First-principles data

Ag2Ga2Te3Se [C2], Zn on Ga's site; a hydrogen-like model (on r2SCAN+rVV10's band mass) (remark: a hydrogen-like estimate); depth of the defect's deepest level from the nearer band edge: 0.03 eV; acceptor transition level of the dopant relative to the valence-band maximum: 0.03 eV
Li<sub>2</sub>Ca<sub>2</sub>MgSn<sub>2</sub>Te<sub>6</sub> [R3m], H at an interstitial site; r2SCAN+rVV10, against HSE06's band edges; depth of the defect's deepest level from the nearer band edge: 0.18 eV; donor ionization energy: 0.92 eV; acceptor ionisation energy (E<sub>A</sub> − E<sub>V</sub>): 0.18 eV; formation energy of H_i⁺ at the VBM: 1.65 eV
PtCOI<sub>2</sub> [C2/c], B dopant on a C site; r2SCAN+rVV10, against HSE06's band edges; depth of the defect's deepest level from the nearer band edge: 0.92 eV; acceptor transition level of the dopant relative to the valence-band maximum: 0.92 eV
CdAs2 [I4122], interstitial H; a hydrogen-like model (on r2SCAN+rVV10's band mass) (remark: a hydrogen-like estimate); depth of the defect's deepest level from the nearer band edge: 0.01 eV; donor ionization energy: 0.01 eV
MgAu<sub>2</sub>HfO<sub>4</sub> (magnesium gold hafnium oxide) [Pbcn], N dopant on an O site; r2SCAN, against HSE06's band edges; depth of the defect's deepest level from the nearer band edge: 0.36 eV; acceptor transition level of the dopant relative to the valence-band maximum: 0.36 eV
delta-strontium metasilicate, N dopant on an O site; r2SCAN, against HSE06's band edges; depth of the defect's deepest level from the nearer band edge: 2.80 eV; defect PL peak position: 2.27 eV; classical capture barrier: 0.97 eV
wurtzite-stannite CZGS [Pmn2<sub>1</sub>], P dopant on a S site; r2SCAN, against HSE06's band edges; depth of the defect's deepest level from the nearer band edge: 0.28 eV; acceptor transition level of the dopant relative to the valence-band maximum: 0.28 eV
NaAgSnTe<sub>2</sub> (sodium silver tin telluride) [P4/nmm], H at an interstitial site; r2SCAN+rVV10, against HSE06's band edges; depth of the defect's deepest level from the nearer band edge: 0.25 eV; donor ionization energy: 0.63 eV; acceptor ionisation energy (E<sub>A</sub> − E<sub>V</sub>): 0.25 eV; formation energy of H_i⁺ at the VBM: 1.57 eV
Cu2MgSiTe4 [Pmn2_1], hydrogen interstitial defect (H_i); r2SCAN+rVV10, against HSE06's band edges; depth of the defect's deepest level from the nearer band edge: 0.12 eV; donor ionization energy: 0.93 eV; acceptor ionisation energy (E<sub>A</sub> − E<sub>V</sub>): 0.12 eV; formation energy of H_i⁺ at the VBM: 1.26 eV
Ag<sub>2</sub>SiSe<sub>3</sub> [Cmc2<sub>1</sub>], H at an interstitial site; r2SCAN+rVV10, against HSE06's band edges; depth of the defect's deepest level from the nearer band edge: 0.64 eV; donor ionization energy: 0.84 eV; acceptor ionisation energy (E<sub>A</sub> − E<sub>V</sub>): 0.64 eV; formation energy of H_i⁺ at the VBM: 0.70 eV
AgGaTeS [Cc], H at an interstitial site; r2SCAN+rVV10, against HSE06's band edges; depth of the defect's deepest level from the nearer band edge: 0.57 eV; donor ionization energy: 0.57 eV; acceptor ionisation energy (E<sub>A</sub> − E<sub>V</sub>): 1.06 eV; formation energy of H_i⁺ at the VBM: 0.80 eV
InGa2Te3 [C2/m], Cd on In's site; r2SCAN+rVV10, against HSE06's band edges; depth of the defect's deepest level from the nearer band edge: 0.25 eV; acceptor ionisation energy (E<sub>A</sub> − E<sub>V</sub>): 0.25 eV; classical capture barrier: 2.29 eV; photon energy at the acceptor emission maximum: 1.20 eV
KTlAl2As4S10 [P1], Ge on As's site; r2SCAN, against HSE06's band edges; depth of the defect's deepest level from the nearer band edge: 1.15 eV; acceptor ionisation energy (E<sub>A</sub> − E<sub>V</sub>): 1.15 eV
Cs<sub>3</sub>NdO<sub>3</sub> (cesium neodymium oxide) [C2/m], N dopant on an O site; r2SCAN+rVV10, against HSE06's band edges (remark: 4f levels left out); depth of the defect's deepest level from the nearer band edge: 1.20 eV; donor ionization energy: 3.16 eV; acceptor transition level of the dopant relative to the valence-band maximum: 2.12 eV
Be<sub>2</sub>Al<sub>5</sub>Si<sub>2</sub>As<sub>9</sub> [C222<sub>1</sub>], Ga dopant on a Si site; r2SCAN, against HSE06's band edges; depth of the defect's deepest level from the nearer band edge: 0.08 eV; ionisation energy of the Ga acceptor (E<sub>A</sub> − E<sub>VBM</sub>): 0.08 eV
AgCdInSe<sub>3</sub> (silver cadmium indium selenide) [Cm], H at an interstitial site; a hydrogen-like model (on r2SCAN+rVV10's band mass) (remark: a hydrogen-like estimate); depth of the defect's deepest level from the nearer band edge: 0.01 eV; donor ionization energy: 0.01 eV
BeTe [F-43m], interstitial H; r2SCAN+rVV10, against HSE06's band edges; depth of the defect's deepest level from the nearer band edge: 0.86 eV; donor ionization energy: 1.81 eV; acceptor ionisation energy (E<sub>A</sub> − E<sub>V</sub>): 0.86 eV; formation energy of H_i⁺ at the VBM: 1.56 eV
greenockite (cadmium(II) sulfide), P dopant on a S site; r2SCAN+rVV10, against HSE06's band edges; depth of the defect's deepest level from the nearer band edge: 0.86 eV; donor ionization energy: 1.88 eV; acceptor ionisation energy (E<sub>A</sub> − E<sub>V</sub>): 0.86 eV; classical capture barrier: 1.40 eV; photon energy at the acceptor emission maximum: 1.14 eV
24R-SiC [R3m], B on Si's site; r2SCAN, against HSE06's band edges; depth of the defect's deepest level from the nearer band edge: 0.40 eV; acceptor ionisation energy (E<sub>A</sub> − E<sub>V</sub>): 0.40 eV
P4O6 [P21/m], interstitial H; r2SCAN+rVV10, against HSE06's band edges; depth of the defect's deepest level from the nearer band edge: 2.03 eV; donor ionization energy: 2.03 eV; acceptor ionisation energy (E<sub>A</sub> − E<sub>V</sub>): 2.92 eV; formation energy of H_i⁺ at the VBM: -0.96 eV
HfO2 [Pca21], Sc on Hf's site; r2SCAN, against HSE06's band edges; depth of the defect's deepest level from the nearer band edge: 0.91 eV; acceptor transition level of the dopant relative to the valence-band maximum: 0.91 eV
MoSeCl [P-1], H at an interstitial site; r2SCAN+rVV10, against HSE06's band edges; depth of the defect's deepest level from the nearer band edge: 0.66 eV; donor ionization energy: 0.91 eV; acceptor ionisation energy (E<sub>A</sub> − E<sub>V</sub>): 0.79 eV; formation energy of H_i⁺ at the VBM: 1.63 eV
Cu4Ga3AlTe8 [P-4], interstitial H; r2SCAN+rVV10, against HSE06's band edges; depth of the defect's deepest level from the nearer band edge: 0.44 eV; donor ionization energy: 0.67 eV; acceptor ionisation energy (E<sub>A</sub> − E<sub>V</sub>): 0.44 eV; formation energy of H_i⁺ at the VBM: 1.50 eV
copper(I) tetrabromoaluminate [P-42c], Se dopant on a Br site; r2SCAN+rVV10, against HSE06's band edges; depth of the defect's deepest level from the nearer band edge: 1.88 eV; acceptor ionisation energy (E<sub>A</sub> − E<sub>V</sub>): 1.88 eV; classical capture barrier: 3.33 eV